crystal	symmetry	theory	result	experiment
CaAu2P	Cm	r²SCAN	g(EF) 0.43 per eV per atom	-
GaRhCoTi	F4̄3m	r²SCAN	lightness in the CIE L*a*b* color space 76; a* value -2; b* -3; chroma in the CIE L*a*b* colour space 4	-
InPS₄	I4̄	r²SCAN	G 13.1 GPa; Young's modulus of elasticity 32.9 GPa; Poisson's ratio 0.25; ρ_calc 3.04 g/cm^3; bulk modulus 21.5 GPa; universal elastic anisotropy index 1.7	density = 3.177 g/cm³ (tetragonal, calculated from X-ray cell)
SrScHfPt2	I-4m2	r²SCAN	DOS(EF) (with SOC) 0.91 per eV per atom	-
AlGaGe	F4̄3m	r²SCAN	ε′(633 nm) -39; imaginary part of the relative permittivity at 633 nm 19	-
ZrCu₂Na₂Se₄	C2/m	r²SCAN	reflectivity at 450 nm 26 %; reflectivity at 550 nm 32 %; reflectivity at 633 nm 39 %; reflectivity at 650 nm 39 %	-
TlNaGeF₆	P312	r²SCAN	electron effective mass in the ab plane 0.73 mₑ; effective mass of electrons along the crystallographic c axis 0.55 mₑ	-
MgAg2Zn10	Fmmm	r²SCAN	reflectivity at 450 nm 78 %; reflectivity at 550 nm 79 %; reflectivity at 633 nm 80 %; reflectivity at 650 nm 80 %	-
MoBi₂O₆	Pbca	r²SCAN	heat of formation -1.69 eV per atom	-
HfNb₃P₆O₂₄	R3	r²SCAN	effective density of states at the valence band edge at 300 K 5.2e+20 cm^-3	-
MoSc₅	Cm	r²SCAN	bulk resistivity times mean free path along the axis where the product is largest 127 ×10⁻¹⁶ Ω m²	-
YTi3	P63/mmc	r²SCAN	free-carrier plasma frequency 2.16 eV; Fermi-surface rms average of vF 2.01 ×10⁵ m/s; product of resistivity and mean free path 23.1 ×10⁻¹⁶ Ω m²; ħω_p,min 1.96 eV; largest principal plasma frequency 2.25 eV; ρλ along the most favorable axis 21.9 ×10⁻¹⁶ Ω m²	-
CePtCl6	C2/m	r2SCAN+rVV10	heat of formation -1.58 eV per atom	-
MoRh3Zn2	P4/mmm	r²SCAN	Mo 4d electron count per atom (filled states) 5.0; barycentre of the filled part of the Mo 4d band referenced to the Fermi energy -2.78 eV; Rh 4d electron count per atom (filled states) 8.5; barycentre of the filled part of the Rh 4d band referenced to the Fermi energy -2.53 eV; Zn 3d electron count per atom (filled states) 10; barycentre of the filled part of the Zn 3d band referenced to the Fermi energy -7.00 eV	-
Al₂GaPt₂NiTi₃	Amm2	r²SCAN	average volume per atom 15.0 A^3/atom	-
PaMnNaS₄	Imma	r2SCAN shifted to the HSE06 gap	refractive index at 589 nm for light polarized along a 2.49; index of refraction along b at a wavelength of 589 nm 2.75; real part of the refractive index for E ∥ c at 589 nm 2.70	-
InHg₂NaBr₄	P1	r2SCAN+rVV10	minimum indium–bromine bond distance d_min 2.51 Å; minimum sodium–bromine bond distance d_min 2.87 Å; minimum sodium–mercury bond distance d_min 3.12 Å	-
C₄H₄CuN₂O₄Re	P2₁/c	r2SCAN+rVV10	zz component of the Cu electric-field-gradient tensor in its principal axis system -8.99 ×10²¹ V/m²; copper electric field gradient (EFG) asymmetry parameter 0.86; magnitude of the Cu quadrupole coupling constant 47.8 MHz; highest nuclear quadrupole resonance frequency of copper 26.7 MHz; zz component of the Re electric-field-gradient tensor in its principal axis system 6.97 ×10²¹ V/m²; rhenium electric field gradient (EFG) asymmetry parameter 0.74	-
Ca₄Na₃RbBr₁₂	Im3̄	r2SCAN+rVV10	average volume per atom 31.6 A^3/atom	-
LuCo2Ge2	I4/mmm	r²SCAN	magnitude of the Co quadrupole coupling constant 29.4 MHz; highest nuclear quadrupole resonance frequency of cobalt 6.30 MHz; zz component of the Ge electric-field-gradient tensor in its principal axis system 5.91 ×10²¹ V/m²; germanium electric field gradient (EFG) asymmetry parameter 0.00; magnitude of the Ge quadrupole coupling constant 28.0 MHz; highest nuclear quadrupole resonance frequency of germanium 4.67 MHz	-
SrCa2Si3O9	P-1	r²SCAN	pressure coefficient of the band gap dE_g/dP 60.8 meV/GPa; computed volume deformation potential of the band gap aV -5.05 eV; computed direct band gap deformation potential ∂Eg,dir/∂ln V -5.05 eV; bulk modulus 83.0 GPa	-
AlGaIrCa	Cmc2₁	r²SCAN	DOS(EF) (with SOC) 0.45 per eV per atom	-
TcAgNaF₆	P3̄1c	r²SCAN	hole eff. mass (ab plane) 19 mₑ; hole effective mass along the c axis 12 mₑ	-
KTeO₂Br	P2₁/m	r²SCAN	hole effective mass along [010] 0.83 mₑ; hole effective mass along the c axis 7.5 mₑ	-